Simulation summary

formula; case; method; remark; defect relaxation volume in charge state -1 at E_F = E_VBM [Å3]; relaxation volume in charge state -1 with the Fermi level at the conduction band minimum [Å3]
silicon-I; N in an interstitial position, in the lowest-energy configuration along its migration path; DFT-HSE06; the same calculation in r2SCAN missed its lab check; 10.1; 13.0